Computed values

Within r2SCAN+rVV10, β-sodium vanadium trioxide is found to have a density of 3.05 g/cm³, an energy above competing phases of 8 meV/atom and a cohesive energy of 5.43 eV/atom. Measurements on it find a density of 2.92 g/cm³ (β, metamunirite, calculated from unit cell, X-ray).

Within r2SCAN meta-GGA, the (121) surface of ZrWMn (space group Imma) is found to have a surface energy of 2.48 J/m².

Zn4PSeSCl (space group Pmmn) was studied in HSE06 hybrid DFT, where its calculated least direct gap equals 1.97 eV, its calculated band gap with spin-orbit coupling equals 1.97 eV, its density equals 4.15 g/cm³ and its energy above competing phases equals 22 meV/atom.

Within r2SCAN+rVV10, Al3SbTe3 (space group Pc) is found to have a calculated band gap of 1.46 eV.

YCa2NaO4 (space group I41/amd) was studied in HSE06 hybrid DFT, where its calculated least direct gap equals 5.48 eV.

GeS (space group R-3m) was studied in r2SCAN+D4, where its density equals 4.06 g/cm³ and its energy above competing phases equals 40 meV/atom. Experimentally, GeS (amorphous) has a density of 3.31 g/cm³ (red-brown form, specific gravity).

Within HSE06 hybrid DFT, pyrochlore Lu2Ti2O7 (space group Fd-3m) is found to have a formation energy of -3.45 eV per atom.

Within r2SCAN meta-GGA, the (010) surface of Hf2Ta4Rh5Ir2Sb7 (space group P1) (remark: may be polar) is found to have a surface energy of 1.73 J/m².

Within HSE06 hybrid DFT, Ti2Sc2LiN5 (space group P42/n) is found to have a calculated band gap of 1.30 eV.

Within r2SCAN meta-GGA, GeW2Se4S (space group P3m1) is found to have a formation energy of -0.50 eV per atom.

Within a learned potential, in random cells that it relaxed and DFT didn't, ZnAu5 (space group C2/m) (pair: Au Zn) is found to have an ordering energy by a learned potential, in cells that it relaxed and DFT didn't of 2 meV per atom.

Within r2SCAN meta-GGA, Zr3LaC2N2 (space group R-3m) is found to have a shear modulus of 143 GPa and a Young's modulus of 349 GPa.

Within r2SCAN meta-GGA, Na3H5Se4O16 (space group P-1) is found to have a shear modulus of 15 GPa and a Young's modulus of 38 GPa.

A neutral O vacancy (Vac_O) in V5Zn6Li5NaSbO24 (space group P1) was studied in DFT (PBEsol), where its change of the net moment by a vacancy equals 0.00 μB.

Within r2SCAN meta-GGA, Mo2InO4 (space group P-6m2) is found to have a formation energy of -1.69 eV per atom.

GaNaGe2Se6 (space group Cc) was studied in r2SCAN+rVV10, where its density equals 4.36 g/cm³, its energy above competing phases equals -5 meV/atom and its cohesive energy equals 3.45 eV/atom.